Simulation summary

yttrium oxybromide/In2Se3-down heterobilayer | r2SCAN+rVV10 | interfacial binding energy (Eb) 10.7 meV/Å² | interfacial distance 3.51 angstrom | interface dipole -0.0614 eV
calcium hydroxide/tin disulfide heterobilayer | r2SCAN+rVV10 | interfacial binding energy (Eb) 11.6 meV/Å² | interfacial distance 2.33 angstrom | interface dipole -0.166 eV